DFT results

ordered Ba2.5Sr0.5BPO3 (space group P-6m2, #187)
functional: r2SCAN meta-GGA
static dielectric constant: 14.3

CdPbF6 (space group R-3, #148)
functional: r2SCAN meta-GGA
static dielectric constant: 7.0

LaLu4AgS8 (space group R3m, #160)
functional: DFT (PBEsol)
static dielectric constant: 13.2

RaCaSe2 (space group R-3m, #166)
functional: DFT (PBEsol)
static dielectric constant: 13.4

La4Ti3O12 (space group R-3, #148), +2.4% (11-20) biaxial strain
functional: DFT (PBEsol)
static dielectric constant: 89.0

ordered MgHf0.5Ti0.5O3 (space group R3, #146), under uniaxial strain of +1.5% in the [0001] direction
functional: DFT (PBEsol)
static dielectric constant: 22.0

Cs2CaCd2Se4 (space group C2/m, #12), -2% (010) biaxial strain
functional: DFT (PBEsol)
static dielectric constant: 10.9

Cs2SeI4 (space group I4/mmm, #139), +1.5% (001) biaxial strain
functional: r2SCAN meta-GGA
static dielectric constant: 6.7

ordered CaCd0.5Zn0.5Te2 (space group I-4, #82)
functional: DFT (PBEsol)
static dielectric constant: 9.1

Ba2HFI2 (space group P-4m2, #115), under uniaxial strain of +1.6% in the [110] direction, other dimensions fixed
functional: DFT (PBEsol)
static dielectric constant: 10.1

HgGeF6 (space group R-3, #148)
functional: r2SCAN meta-GGA
static dielectric constant: 7.1

AgAlS2 (space group P6_3/mmc, #194)
functional: r2SCAN meta-GGA
static dielectric constant: 9.4